We ran B3LYP-D4/C-PCM with no outer waters on [Zr(C2H3O2)(OH)2(H2O)5]⁺ dissolved in water (dodecahedral, singlet, ligand bound by 1 carboxyl O; ligand, in any protonation state: acetate) and found that its bond length r(Zr–O) to the ligand's carboxyl group is 2.191 angstrom, its shortest bond distance r(Zr–OH) is 2.014 angstrom, its maximum Zr–OH bond distance is 2.028 angstrom, its d_min(Zr–OH2) is 2.318 angstrom and its maximum Zr–O distance to coordinated water is 2.410 angstrom.